compound	case	method	remark	result
interstitial C near the interface of nitrided SiO2 on the polar faces of 4H-SiC	0.6 Å into the amorphous SiO2 from interface 2, the C face, (000-1), of 4H-SiC against nitrided SiO2, bonded to 1 C + 1 O at charge +2, bonded to 1 C + 1 O + 1 Si at charge -2	HISS	one site in one model; one charge is only metastable; includes a wider rearrangement of the stack; the defect moves or rebonds away from this site; the same calculation in HSE06 missed its lab check	Fermi level above the 4H-SiC VBM at which charge states -1 and -2 have equal formation energy 4.85 eV
carbon interstitial (C_i) in the vicinity of the Al2O3–4H-SiC(0001) interface	d = 3.1 Å into a-Al2O3, interface 1 (4H-SiC Si face, (0001)), 1Al+2O bonded at charge +2, 4Al bonded at charge -4	HISS	one site in one model; includes a wider rearrangement of the stack; the defect moves or rebonds away from this site; its depth differs with its charge; the same calculation in HSE06 missed its lab check	Fermi level above the 4H-SiC VBM at which charge states 0 and -3 have equal formation energy 2.03 eV